Calculated properties

With DFT-r2SCAN, we obtain for Rb2Sc4O7 (space group P-31m) a main component V_zz of the EFG tensor at Rb of -8.62 ×10²¹ V/m², a η_Q(Rb) of 0.00, a Rb quadrupolar coupling magnitude of 27.8 MHz and a highest-frequency Rb NQR line of 13.9 MHz. Calculations on TbNiAl4 (space group Cmcm) with DFT-r2SCAN yield a main component V_zz of the EFG tensor at Ni of -1.86 ×10²¹ V/m², a η_Q(Ni) of 0.96, a Ni quadrupolar coupling magnitude of 7.30 MHz and a highest-frequency Ni NQR line of 4.17 MHz.